Simulation summary

Crystal  System  Method  Remark  Result
reaction Ru(chd)(CO)2* → Ru(chd)(CO)* + CO* on Al/Ru-terminated RuAl(110)  chd: 1,3-cyclohexadiene  harmonic transition-state theory on optB88-vdW//rev-vdW-DF2  the same calculation in rev-vdW-DF2 missed its lab check on barriers; no saddle was found on the path  log10 kf(200 °C) in s⁻¹ 11.6; log10 kf(300 °C) in s⁻¹ 12.0; log10 kf(400 °C) in s⁻¹ 12.3; common logarithm of the rate constant of the back reaction in s⁻¹ per site, at 300 °C and unit coverages 10.1
amorphous In-Ga-Zn oxide (In:Ga:Zn = 1:3:6)  metal with a share of the trapped electrons at an O vacancy holding one H (charge -1; with two electrons trapped on metals)  LAK on r2SCAN geometries  such values missed their lab check; a learned potential made the glass; most sites may ionize in a larger cell; some sites include a lasting rearrangement of the glass; most sites are probably less stable than at charge +1  mean absolute ⁶⁷Zn quadrupolar coupling constant C_Q over 21 sites where that atom is Zn 26.3 MHz; minimum magnitude of the ⁶⁷Zn quadrupolar coupling constant C_Q over 21 sites where that atom is Zn 8.7 MHz; ⁶⁷Zn NMR quadrupolar coupling magnitude abs(C_Q), highest of 21 Zn sites 50.5 MHz; spread (1 s.d.) in the absolute value of the nuclear quadrupole coupling constant C_Q of ⁶⁷Zn among 21 sites where the atom is zinc 11.0 MHz